DFT results

BaEuAg2S2F2 in P4mm / HSE / calculated minimum direct band gap: 1.26 eV
SrBiBS4 in C2/m / HSE / calculated minimum direct band gap: 2.55 eV / bandgap calculated with spin–orbit coupling (SOC): 2.07 eV / calculated E_g^dir (with SOC): 2.32 eV